First-principles data

HSE12s gives monoclinic Ge5 Si2 Sn5 (space group Pm) a mean density of states in a window of roughly ±0.4 eV centred on E_F of 0.034 states/eV per atom.